First-principles data

amorphous-phase TiO2, reaction Ti-O + H2S → Ti-SH + H-O of one molecule with one Ti-O bond, at one 2.08 Å bond picked for a low transition state and for a low product, with the attacked Ti bonded to 5 O, and the leaving O to 2 Ti at an angle of 143° to the bond | r2SCAN on r2SCAN+rVV10 geometries (remark: barely checked against measurements; a learned potential made the glass; other bonds change too; probably about 0.2 eV too low, to judge by coupled cluster on molecules; the search is unsure in glasses with a metal; includes the molecule's move from another atom, where it may react more easily; the attacked bond doesn't fully break) | activation barrier (from the molecule's lowest state beside the bond) 0.40 eV
Si0.5Ge0.5(100)-(2×1):F (one F per dimer atom), etch step F2(g) → F (on a further Ge and a further Ge) + F (on the site's own Ge), with the surface's Ge-Ge parted (the first reaction of F2 near the Ge-Si back bond of (*Ge)(*Si)GeF2; once the site has reacted with 1 F2), at a site with one Ge that starts bonded to F at 1.72, F at 1.78, Si at 2.40 and Ge at 2.43 Å, 1.22 nm² cell | r2SCAN+rVV10 (remark: this method missed its lab check on barriers; another bond may react more easily; no saddle was found; one random arrangement of the alloy; the barrier from the intact adsorbed state is unknown) | activation barrier (from the start of the path) 0.00 eV